According to r²SCAN, GaAl2N2As (P3m1, trigonal) has a density of electronic states g(E) within roughly 0.4 eV on either side of the Fermi level of 0.104 states/eV per atom. At the r²SCAN level, Cu incorporated on the Ni sublattice in MgNiO2 (Pmmm, orthorhombic) (on 1 of 8 sublattice sites) shows a substitution energy of 1.31 eV. At the HSE06 level, Sc2PtRh7In6 (Pm, monoclinic) (remark: doubtful: the cells may differ in a second way, such as a distortion that only some of them made, so their differences needn't come from the stated change) shows a density of electronic states g(E) within roughly 0.4 eV on either side of the Fermi level of 0.246 states/eV per atom. At the r²SCAN level, TiFePt2 (I4/mmm, tetragonal) shows an average volume per atom of 14.4 Å^3/atom. According to HSE06, the (100) surface of Hf2Zr2Nb3N7 (C2/m) (9.9 Å film) (remark: doubtful) has a density of electronic states g(E) within roughly 0.2 eV on either side of the Fermi level of 0.362 states/eV per atom. According to GGA-PBEsol, Co2NiAl3(11-20) surface (P3m1, trigonal) (film thickness 4.0 Å) has a net magnetization of 0.51 Bohr magnetons per atom. At the OFR2 level, La4Ag2O (I4/mmm, tetragonal) shows a density of electronic states g(E) within roughly 0.4 eV on either side of the Fermi level of 0.906 states/eV per atom. According to PET-OMat-S (machine-learned potential), neutral antisite Ir on the Si sublattice in LaIr2GeSi (I4mm, tetragonal) (25-atom supercell, elemental reference states) has a defect formation enthalpy ΔHf of 1.63 eV. According to HSE06, ZnAl(100) surface (P4/nmm, tetragonal) (film thickness 12.7 Å) has a work function Φ of 4.00 eV. According to LDA, ScInCrO6 (Fmm2, orthorhombic) (remark: doubtful: it includes the strain energy of another functional's geometry) has a formation energy referenced to the I-42m phases of In2CrO6 and Sc2CrO6 of 19.94 meV/atom. According to r²SCAN, V5Se4(101) surface (I4/m, tetragonal) (film thickness 12.3 Å) (remark: doubtful: the cells may differ in a second way, such as a distortion that only some of them made, so their differences needn't come from the stated change) has a work function Φ of 3.98 eV. At the vdW-DF-cx level, the (101) surface of LaAgF4 (P4/mmm) (6.6 Å film) shows an electron affinity (EA) of 3.20 eV. At the WC level, the (100) surface of TiCo3 (I4/mmm) (3.6 Å film) (remark: doubtful) shows a net magnetization of 0.64 Bohr magnetons per atom. At the r²SCAN+D3(BJ)-ATM level, Mg3Y3Cu2Ga (P-62m, hexagonal) shows a density of electronic states g(E) within roughly 0.4 eV on either side of the Fermi level of 0.672 states/eV per atom. According to r²SCAN, AgAlSe2(11-20) surface (P3m1, trigonal) (film thickness 7.4 Å) has an ionization potential of 5.98 eV. According to GGA-PBEsol, Cs3Ag2Cl3IBr (I-4m2, tetragonal) has an average volume per atom of 37.3 Å^3/atom.